Q: What does r2SCAN ΔSCF on r2SCAN+rVV10 geometries give for a C atom (in C3H9Si; bonded to 3 H and Si; one of 3 alike) of the adsorbed product of the step O-H* + SiMe3(NMe2) → O-SiMe3* + HNMe2 on α-quartz SiO2(0001) with a geminal silanol density of 9.7 nm⁻² (coverage 0.70 × 10¹⁴ cm⁻²) (remark: not checked against measurements; the product may have lower forms)?
A: The EB(C 1s) − EB(C 1s of C bonded to 3 H and one Si in SiMe3(NMe2) gas) is -0.07 eV, the initial-state C 1s CLS (ref.: C bonded to 3 H and Si in gas-phase DMATMS) is 0.54 eV and the final-state term of ΔEB(C 1s) relative to C bonded to 3 H and Si in gaseous (CH3)3SiN(CH3)2 is -0.61 eV.